Calculated properties

At the RPBE ΔSCF on r²SCAN+rVV10 geometries level, a surface Mo atom (bonded to 10 Mo, and to Al of the adsorbate; 0.1 Å below the adsorbate-free surface's top heavy atom; one of 2 alike) beside reacted AlMe2(OiPr) (split into C4H10AlO (on Mo) and CH3 (on Mo)) on clean (110) surface of molybdenum (coverage = 0.89/nm2) (remark: its lab check passed, but had no case like this; other products may be lower) shows a binding energy of the Mo 3d5/2 photoemission line (zero at the Fermi level, calibrated using one measured line) of 227.43 eV and a molybdenum 3d5/2 core-electron binding energy shift (ΔCEBE) from the same level in the substrate of -0.47 eV.